Compound, Functional, Remark, Energy of the S = 1/2 state relative to the S = 3/2 state [kJ mol⁻¹]
gaseous IrF4I2, PW6B95-D3(BJ)//ωB97X-D3(BJ), "the doublet is spin-contaminated, so the true gap may be twice this; a species has a lower, rearranged form; strong spin-orbit coupling is left out", 16.3
gaseous Ru(CH3CH2O)F4, PBE0-D3(BJ)//ωB97X-D3(BJ), -, 44.8